compound; space group; theory; refractive index at long wavelengths; electronic permittivity; refractive index at 589 nm; birefringence at long wavelengths; birefringence at 589 nm; Abbe number
RbNdTa₂O₇; P4/mmm; r2SCAN shifted to the HSE06 gap; 1.94; 3.76; 1.97; 0.047; 0.045; 38